DFT results

an O vacancy near the interface of amorphous SiO2 on amorphous InGaZnO4 (model 2), 5.4 Å into the amorphous SiO2 from interface 1, total charge 0, reaction: Si-Si + HF → Si-F + H-Si; DFT (r2SCAN) (remark: one path at one site in one model; not checked against measurements); activation energy of the forward reaction 1.95 eV; ETS − EFS 2.85 eV; reaction energy -0.90 eV
a Si dangling bond (backed by three Si) near the interface of SiO2 on Si0.75Ge0.25(001) strained to Si, 0.8 Å into the Si0.75Ge0.25 from interface 2, total charge +1, reaction: Si-H + H in a bond of the channel → bare Si + H2; hybrid DFT (HSE06) (remark: one path at one site in one model; the H2 is bound to the site; the reactants have a lower arrangement; this method missed its lab check); activation energy of the forward reaction 0.85 eV; reaction energy 0.47 eV
a regular Si-Si bond near the interface of Si4O5N2 on Si(001), 1.0 Å into the Si from interface 1, total charge 0, reaction: Si-Si + H2O → Si-OH + H-Si; DFT (r2SCAN) (remark: one path at one site in one model; not checked against measurements); activation energy of the forward reaction 2.07 eV; ETS − EFS 1.84 eV; reaction energy 0.23 eV
Si dangling bond with threefold C back-bonding near the nitrided SiO2/4H-SiC interfaces on the polar c-plane faces, 0.7 Å into the 4H-SiC from interface 1, the Si face, (0001), of 4H-SiC against nitrided SiO2, total charge 0, reaction: Si• + H2O → Si-OH + H; hybrid DFT (HSE06) (remark: one path at one site in one model; the bonds that change differ from those named; not checked against measurements); activation energy of the forward reaction 0.99 eV; ETS − EFS 0.83 eV; reaction energy 0.16 eV
a Si dangling bond (backed by three O) near the interface of SiO2 on Si(001) (model 2), 2.6 Å into the amorphous SiO2 from interface 1, total charge 0, reaction: Si• + NH3 → Si-NH2 + H; r2SCAN+rVV10 (remark: one path at one site in one model; the released atom ends up bonded, not free; an end point may not be fully relaxed; a higher saddle may be missing; more than one step, with one saddle converged; not checked against measurements); activation energy of the forward reaction 0.55 eV
oxygen vacancy (V_O) close to the interface between amorphous Al2O3 and amorphous InGa3Zn2O8, 0.7 Å into the amorphous Al2O3 from interface 1, total charge 0, reaction: the O vacancy + H2 → 2 H on its cations; r2SCAN+rVV10 (remark: one path at one site in one model; the reactants have a lower arrangement; not checked against measurements); activation energy of the forward reaction 0.29 eV; reaction energy -1.81 eV
N dangling bond (backed by two Ga and one Al) near the interface of Si3N4 on the polar faces of Al0.25Ga0.75N, 1.0 Å into the Al0.25Ga0.75N from interface 2, the N face, (000-1), of Al0.25Ga0.75N against Si3N4, total charge 0, reaction: N-H + H′2 → N-H′ + HH′; RPBE (remark: one path at one site in one model; an end point may not be fully relaxed; more than one step, with one saddle converged; not checked against measurements); activation energy of the forward reaction 1.60 eV
AsGaIn≡As• near Al2O3 on As-terminated In0.5Ga0.5As(001), 1.4 Å into the In0.5Ga0.5As from interface 2, the lower As-terminated (001) face of In0.5Ga0.5As against Al2O3, total charge 0, reaction: As-H → bare As + H on a nearby anion; RPBE (remark: one path at one site in one model; not checked against measurements); activation energy of the forward reaction 0.56 eV; ETS − EFS 0.10 eV; reaction energy 0.47 eV
Si2N2O/Si(001), Si dangling bond (backed by three Si, a centre of the Pb family) near the interface, 0.8 Å into the Si from interface 1, total charge -1, reaction: Si-H + H in a bond of the channel → bare Si + H2; HISS (remark: one path at one site in one model; the bonds that change differ from those named; the same calculation in HSE06 missed its lab check); activation energy of the forward reaction 1.25 eV; ETS − EFS 0.43 eV; reaction energy 0.82 eV
oxygen vacancy (V_O) close to the interface between amorphous HfO2 and amorphous InGa3Zn2O8, 1.0 Å into the amorphous HfO2 from interface 1, total charge +2, reaction: H in the O vacancy + H on a nearby anion → the vacancy + H2; DFT (r2SCAN) (remark: one path at one site in one model; the H2 is bound to the site; the reactants have a lower arrangement; not checked against measurements); activation energy of the forward reaction 0.47 eV; reaction energy 0.43 eV
regular network In-O bond near the interface of a-In2O3 with an a-HfO2 overlayer, 0.5 Å into the amorphous In2O3 from interface 1, total charge 0, reaction: among the atoms of In-O + H2, a step that breaks In-O, In-O, In-O, In-O, In-O, In-O and H-H and forms In-O, In-O, In-O, In-H, In-H, In-O, In-O, In-O and O-H; RPBE (remark: one path at one site in one model; a more direct path may be much lower; not checked against measurements); activation energy of the forward reaction 0.89 eV; ETS − EFS 1.21 eV
a Si dangling bond (backed by two Ge and one O) near the interface of HfO2/SiO2 on Si0.75Ge0.25(001) strained to Si, 0.4 Å into the Si0.75Ge0.25 from interface 4, the lower (001) face of Si0.75Ge0.25 against SiO2, total charge +1, reaction: Si-H + H on an anion → bare Si + H2; DFT (r2SCAN) (remark: one path at one site in one model; the reactants have a lower arrangement; the same calculation in HSE06 missed its lab check); activation energy of the forward reaction 0.74 eV; reaction energy 0.13 eV